DFT results

When Co2Pt2NiAl (space group P4mm, #99) is calculated with EAM (force field) (remark: doubtful: it relaxed to a cell whose proportions differ from the given one's by over 8%), the volume is 13.1 Å³/atom. We ran PET-MAD-S 1.6 (machine-learned potential) on Lu8C3N (space group R-3m, #166) and found that its elastic constant C44 is 25.86 GPa, its ω_max(Γ) of the simulation cell is 497.2 1/cm, its polycrystalline Poisson's ratio ν (Hill average) is 0.232, its longitudinal wave speed c_L in a polycrystal is 3.369 km s⁻¹, its transverse acoustic velocity v_T in polycrystalline form is 1.991 km s⁻¹ and its elastic-constant Debye temperature T_D is 241.0 K. We ran SevenNet-l3i5 (machine-learned potential) on a neutral Co-on-Pt antisite in Fe2Co2PtNi (space group P3m1, #156) (36 atoms per supercell, pure elements as reference) and found that its formation energy is 0.97 eV. When the YCoSb2 (101) surface (space group P4/nmm, #129) (thickness t = 7.8 Å) is calculated with PBEsol, the magnetic moment is 0.08 μB/atom.